First-principles data

DD-RSH-CAM gives a N-for-O substitution in CuInW<sub>2</sub>O<sub>8</sub> (C2/c) (site 8f at 0.14 0.05 0.06) a transition level above valence band (0/-1) of 2.12 eV and a transition level below conduction band (0/-1) of 0.39 eV.
HSE gives a Mg–Be defect pair (Mg<sub>Ga</sub>–Be<sub>Ga</sub>) in α-GaN (remark: the host may rearrange around Be_Ga–Mg_Ga(+1)) a binding energy (positive if they attract) (Fermi level at the valence band's top) of 0.70 eV.
r2SCAN+rVV10 with HSE06 band edges gives H in an interstitial position in CaMg<sub>2</sub>Bi<sub>2</sub> (P-3m1) (remark: further charges may be stable) a transition level above valence band (+1/-1) of 0.10 eV and a transition level below conduction band (+1/-1) of 1.02 eV.
r2SCAN with HSE06 band edges predicts that Ca on Dy's site in monoclinic Dy2O3 (C2/m) (site 4i at 0.47 0 0.19, in the growth that favours it most) has a formation energy with Fermi level in mid gap of -0.37 eV.
r²SCAN predicts that the (011) CuMnO<sub>3</sub>F surface (Imma) (terminated by F over O) has a work function of 7.88 eV.
DD-RSH-CAM predicts that interstitial In in Ba3In2O6 (I4/mmm) (remark: further charges may be stable) has a transition level above valence band (+3/+2) of 3.01 eV, a transition level below conduction band (+3/+2) of 0.09 eV, a transition level above valence band (+2/+1) of 3.06 eV, a transition level below conduction band (+2/+1) of 0.04 eV, a transition level above valence band (+1/0) of 3.09 eV and a transition level below conduction band (+1/0) of 0.01 eV.
r²SCAN gives the (110) surface of KInP2O7 (P21/c) (ending in O over half a plane of K2O2 and K) a surface energy of 0.54 J/m2.
r²SCAN predicts that Ba<sub>2</sub>CaMoO<sub>6</sub> (Fm-3m) has an energy above hull of 0.0 meV/atom, a cohesive energy of 5.83 eV/atom and a density of 5.70 g/cm³.
r²SCAN predicts that the (010) BaRuO<sub>4</sub>F surface (P-1) (terminated by O over O) has an outer atoms move out from slab middle (O) of 0.03 Å.
DD-RSH-CAM gives Y on Al's site in Y4Al2O9 (P21/c) (site 4e at 0.35 0.68 0.89) a transition level above valence band (+2/0) of 2.00 eV, a transition level below conduction band (+2/0) of 5.71 eV, a transition level above valence band (0/-1) of 6.83 eV, a transition level below conduction band (0/-1) of 0.87 eV, a transition level above valence band (-1/-2) of 6.92 eV and a transition level below conduction band (-1/-2) of 0.78 eV.
r²SCAN gives P on Si's site next to a vacancy of Si in HfSiO4 (I41/amd) (remark: P_Si–v_Si(-3) may not be converged; P_Si–v_Si can rearrange into a lower defect; v_Si(-4) may not be converged; v_Si can rearrange into a lower defect) a binding energy (positive if they attract) (P_Si(+1) + v_Si(-4) → P_Si–v_Si(-3)) of 0.99 eV.
r²SCAN gives the (001) LaTa<sub>3</sub>O<sub>9</sub> surface (C2/m) (terminated by 6 O over 3 Ta, from the bulk band edges) an electron affinity of 4.61 eV.